Simulation summary

## solid Ir(cod)(C5H5), molecular crystal, space group P21/c, Z = 4 in the primitive cell, hypothetical structure based on the Co analogue
rev-vdW-DF2 results
mass density: 2.334 g/cm³
unique-axis lattice constant: 7.602 angstrom

## gas-phase dissociative electron attachment e⁻ + B(O)Me → BO + CH3⁻
r2SCAN-D4//ωB97X-D3(BJ) results
remark: not checked against measurements
E_th (thermochemical, 0 K): 4.73 eV

## θ-CuAl2 (101)[010] symmetric tilt grain boundary with W replacing Al, solute coverage 1.08 atoms/nm²
RPBE results
remark: not checked against measurements; a lower structure of the clean boundary exists
E_seg at the most stable site vs. the same site type in bulk CuAl2 (negative if bound): -0.19 eV

## hydroxylated α-Al2O3(0001) slab carrying 15.3 bridging OH groups per square nanometer of surface, surface O atom (bonded to H and 2 Al, and to Hf of the adsorbate; donating 2 H bonds to O; level with the adsorbate-free surface's top heavy atom; one of 3 alike) beside intact adsorbed HfF4, adsorption density 0.73 nm⁻²
HSE06 ΔSCF on r2SCAN+rVV10 geometries results
remark: its lab check passed, but had no case like this
O 1s XPS binding energy referred to the vacuum level of the surface before adsorption and calibrated to a single measured peak: 535.89 eV
O 1s relative binding energy (substrate line set to zero): 1.74 eV

## AlN in the NaCl (B1) structure containing 16.7% boron on the metal sites, 0 GPa, Al40B8N48 quasirandom supercell, single configuration
DFT-PBEsol results
remark: the same calculation in r2SCAN+rVV10 missed its lab check
relative energy with respect to the wurtzite phase: 322.1 meV per formula unit

## aqueous oxidation of the Si-Si bond of SiF-Si at a corner of a ten-atom cage cut from silicon and capped with H, as on a (111) face (a cluster model of silicon) by peracetic acid, extra explicit H2O: 3, etchant: 1 mol/L, reaction type: multistep oxidation
LC-ωPBE-D3(BJ)/SMD//B3LYP-D4 results
remark: this method missed its lab check
Gibbs free energy barrier at 25 °C (largest rise from the reactants or any preceding minimum): 104.0 kJ mol⁻¹
log10(k_Eyring/s⁻¹) per bond at 25 °C with 1 mol/L etchant: -5.4

## Rh [Fm-3m, #225], freestanding 1.76 nm thick membrane with (111) surface orientation, made, 8 layers of atoms, upper face decorated with ordered nitrogen adatoms at an areal density of 8 nm⁻²
DFT-r2SCAN results
remark: magnetic here, unlike the bulk, perhaps spuriously; the adsorbed layer is unstable against desorbing as molecules
separation of atomic planes 1 and 2 from the top after relaxation: 2.279 angstrom
separation of atomic planes 2 and 3 from the top after relaxation: 2.180 angstrom
separation of atomic planes 3 and 4 from the top after relaxation: 2.198 angstrom

## β-Ga2O3 [C2/m], N on O's site next to Si on Ga's site, in its lowest form at each charge
DFT-r2SCAN results
remark: the pair may not be bound; the supercell may bias an open shell's anisotropy; not checked against measurements
formation energy shift per percent of tensile biaxial (001) strain, q = +1, at E_F = E_V: 1 meV/%
first derivative of the defect formation energy with respect to tensile strain, [100] uniaxial stress, q = +1, Fermi level pinned at the top of the valence band: -4 meV/%

## a shorted capacitor of wurtzite Al0.75Y0.25N (0001) between Nb-ended NbN(111) electrodes, 8 cation planes thick, ordered alloy with zigzag chains of the rarer cation, rock-salt NbN strained to fit the film, abrupt single-domain model
r2SCAN+rVV10 results
remark: not checked against measurements; the electrode is strained by up to 7.4%; an electrode reconstructed
electric field across the film thickness (negative when opposing the polarisation): 1.7 MV/cm

## HNMe2 adsorbed on Si0.5Ge0.5(100)-(2×1), with one H on each dimer atom, coverage 0.82 × 10¹⁴ cm⁻², molecular state
r2SCAN+rVV10 results
remark: one random arrangement of the alloy
surface deformation energy: 0.01 eV
energy cost of distorting the adsorbate from its free geometry to its adsorbed geometry: 0.00 eV
adsorbate-surface interaction energy E_int at the adsorbed geometry: -0.34 eV
nonlocal vdW term of the adsorption energy: -0.17 eV

## HfZrO4 [P-1], Gd on Zr's site, an ordered alloy, with the pure elements as reservoirs
DFT-HSE06 results
remark: a hybrid suits this metal reservoir poorly; the guest's 4f shell is frozen; not checked against measurements
E_form (E_F at midgap): 1.36 eV
q minimizing the formation energy E_f(q) at E_F = E_g/2 above the VBM: -1 e
E_f(q = +1, E_F = E_VBM): 2.35 eV
E_f(q = -1, E_F = E_VBM): 4.08 eV

## Co at the hcp Ru Σ13 (31-40)[0001] symmetric tilt boundary, 1 solute atom per 0.83 nm²
RPBE results
remark: only its sign in r2SCAN was checked against measurements; the host has moments that may be an artifact
solute-induced change in the work of separation per solute atom in the Rice-Wang model, solute staying where cleavage leaves it (negative = embrittling): 0.09 eV

## CH3CH(CH3)NCHCNC(CH2)CH3 on Si-terminated NiSi2(111)
rev-vdW-DF2 results
net atoms-in-molecules (AIM) charge of the adsorbate: -1.72 e
adsorbate-induced work function change, one adsorbate per 1.54 nm²: -0.80 eV
top harmonic vibrational frequency of the adsorbed species: 3042 cm⁻¹

## Si(110), with one H on each top Si atom, etch step (*Si)(*SiH)SiF2 + HCl(g) → (*Si)SiClF2 + *SiH2 (HCl breaking the Si-Si chain bond; once the site has reacted with 1 HF), 1.25 nm² cell
HSE06-D3(BJ)//r2SCAN+rVV10 results
remark: its k-points omit Γ, so the gap may be too wide
theoretical band gap of the thin slab before the reaction step, including surface states: 2.49 eV
slab HOMO energy vs. vacuum before the reaction step: -5.75 eV
energy of the lowest unoccupied state of the initial slab, referenced to vacuum: -3.26 eV
theoretical thin-slab band gap including surface states at the transition state: 2.38 eV
theoretical electronic band gap of the product-adsorbed thin slab, with surface states included: 2.34 eV

## Se vacancy with added F near the interface of amorphous HfO2 on monolayer WSe2, 1.6 Å from interface 1, on the WSe2 monolayer side
HSE06+D3(BJ) results
remark: one site in one model; shallow levels aren't counted; includes a wider rearrangement of the stack; its depth differs with its charge
most stable charge state for E_F at the valence band maximum of monolayer WSe2: 1 e
most stable charge state for E_F at the CBM of single-layer WSe2: -2 e

## zinc-blende AlP [F-43m, #216], interstitial tantalum atom (Ta_i), each chemical potential set to the energy per atom of the pure element
DFT-HSE06 results
remark: a lower state may be missing; a hybrid suits this metal reservoir poorly; not checked against measurements
E_form (E_F at midgap): 3.16 eV
q minimizing the formation energy E_f(q) at E_F = E_g/2 above the VBM: 2 e
E_f(q = +2, E_F = E_VBM): 0.88 eV
E_f(q = +1, E_F = E_VBM): 2.19 eV
E_f(q = 0, E_F = E_VBM): 4.01 eV